Computed values

[DFT-r2SCAN] Cu2RhGeSe4 (I-42m), (001) surface: surface energy = 0.4 J/m^2
[DFT-r2SCAN] LiFeSiO4 (Pnma), (010) surface: surface energy = 0.9 J/m^2
[r2SCAN+rVV10] sinhalite (MgAlBO4), (010) surface plane: surface energy = 1.7 J/m^2
[DFT-r2SCAN] CdZn2O3(110) (No. 36): surface energy = 1.1 J/m^2
[DFT-r2SCAN] Nb4Fe5Ni2Si (C2/m), (111) surface: surface energy = 2.7 J/m^2
[DFT-r2SCAN] HfZrC (F-43m), (211) surface: surface energy = 2.4 J/m^2
[r2SCAN+rVV10] RbNbTe2 (P63/mmc), (0001) surface: surface energy = 0.5 J/m^2
[DFT-r2SCAN] Zn2Be3Te5(42-3) (No. 5): surface energy = 0.4 J/m^2
[DFT-r2SCAN] K2As3(201) (No. 70): surface energy = 0.2 J/m^2
[DFT-r2SCAN] Sr3IrO6(010) (No. 14): surface energy = 1.2 J/m^2
[DFT-r2SCAN] Ta3AlC(130) (No. 63): surface energy = 2.3 J/m^2
[r2SCAN+rVV10] BiIn2O3F3 (Pnma), (101) surface: surface energy = 0.8 J/m^2